Computed values

compound & symmetry & system & functional & remark & surface energy [J m-2] \\
\hline
NaNiO2 & P21/c & (010) surface, 7.5 Å film & DFT (r2SCAN) & - & 1.2 \\
Mg$_2$CdS$_3$(010) slab & No. 43 & film 6.0 angstroms in thickness & DFT (r2SCAN) & - & 0.6 \\
BaCaSb & P4/nmm & (100) surface, 9.9 Å film & vdW-DF3-opt1 & - & 0.6 \\
Mg2Sc2Ag3 & R-3m & (10-11) surface, 8.1 Å film & r2SCAN+SOC & - & 1.1 \\
YGa$_4$(100) slab & No. 74 & film 8.8 angstroms in thickness & r2SCAN+SOC & doubtful: it includes the strain energy of another functional's geometry & 0.9 \\
Hf$_2$V$_3$Fe(10$\bar{1}$0) slab & No. 194 & film 13.3 angstroms in thickness & hybrid DFT (HSE06) & doubtful: it includes the strain energy of another functional's geometry & 2.5 \\
NaRhSe2 & R-3m & (11-20) surface, 9.4 Å film & DFT (r2SCAN) & - & 0.9 \\
Sr$_2$Ag$_3$In$_6$(10$\bar{1}$0) slab & No. 189 & film 14.6 angstroms in thickness & DFT (r2SCAN) & - & 0.7 \\
In$_4$AlSb$_5$(100) slab & No. 119 & film 4.6 angstroms in thickness & DFT (LDA) & doubtful: it includes the strain energy of another functional's geometry & 0.5 \\
Ta$_2$Al(101) slab & No. 140 & film 9.9 angstroms in thickness & r2SCAN+SOC & - & 2.6 \\
LaNi$_2$In(11$\bar{2}$0) slab & No. 194 & film 11.0 angstroms in thickness & PET-OMat-S (machine-learned potential) & - & 1.1 \\
Nb3Si2 & P4/mbm & (100) surface, 6.7 Å film & optB88-vdW & doubtful: it includes the strain energy of another functional's geometry & 2.6 \\